Task: estimate the PET-OMat-S (machine-learned potential) result for Sn3PbSSe2Te in Pmmm (remark: doubtful: the cell and its end members may not have kept one structure).
Answer: enthalpy of mixing ΔH_mix from the Pmmm end members Pb4SSe2Te and Sn4SSe2Te -2.986 meV atom⁻¹